1. Na3LiF4 (Pm-3m): DFT (PBEsol) (remark: doubtful: the cell and its end members may not have kept one structure) E_mix (ref. LiF and NaF, both Fm-3m) 50.99 meV/atom